Simulation summary

Task: estimate the SevenNet-0 (machine-learned potential) result for a sheet of SnGe3N2Br2 (remark: doubtful: it relaxed to a cell whose proportions differ from the given one's by over 8%).
Answer: E_f -0.13 eV/atom